HSE06 hybrid DFT run on SbAsO4 [C2/c, monoclinic] finished: theoretical direct band gap = 3.56 eV, theoretical band-gap energy (incl. SOC) = 3.46 eV
strained cells' stresses (r²SCAN+rVV10) run on Ag3Au3Ta2Te8 [R3m], temperature: 300, bands: hse06, carriers: holes, doping: 19 finished: longitudinal elastic constant cl (input to AMSET) = 45 GPa
r²SCAN, with independent particles run on BaMgSn [P4/nmm] finished: extinction coefficient κ of the film at a wavelength of 365 nm = 3.16, 365 nm refractive index (RI) of the film = 2.61
r2SCAN meta-GGA run on MnGaN2 [Pna21, orthorhombic] finished: B0 = 172 GPa
HSE06 hybrid DFT run on BaLaSbSe [P4/mmm, tetragonal] finished: theoretical direct band gap = 0.32 eV, mass density = 5.53 g/cm³
r²SCAN, quasi-harmonic to first order run on Y2RuB6 [Pbam, orthorhombic] finished: direction-averaged linear expansion coefficient αL(300 K) computed with the r2SCAN functional = 6.0 ppm/K, r2SCAN average linear TEC in the range 300–1000 K = 7.7 ppm/K, r2SCAN-calculated mean Grüneisen constant at room temperature = 1.41, thermal pressure coefficient αK_T at room temperature calculated with r²SCAN = 3.61 MPa/K
HSE06 hybrid DFT run on Pd2HfS6 [P3m1, trigonal] finished: theoretical direct band gap = 1.28 eV
r2SCAN meta-GGA run on TmZnGa [P63mc] finished: mass density = 8.84 g/cm³, energy above the convex hull of competing phases = -66 meV atom⁻¹, DOS at EF = 0.12 per eV per atom
r²SCAN with the gap of HSE06, with independent particles run on Gd2Ti2O7 (gadolinium titanate) [Fd-3m, cubic] finished: extinction coefficient κ of the film at a wavelength of 193 nm = 0.85, 193 nm refractive index (RI) of the film = 2.05
r2SCAN meta-GGA run on CaAg2Sc2V2SiO12 [I41/acd, tetragonal] finished: volume = 12.3 Å3/atom
r2SCAN meta-GGA run on YGeAsO6 [P312, trigonal], (10-11) slab finished: specific surface energy = 1.19 J/m²
r2SCAN meta-GGA run on ZnBe4Te5 [R3m] finished: B0 = 57 GPa